Calculated properties

trigonal Al8 Sc3 Y1 (space group No. 156) / r²SCAN / volume per atom: 18.6 Å³/atom
tetragonal Mo1 Zr3 (space group No. 123) / r²SCAN / volume per atom: 20.9 Å³/atom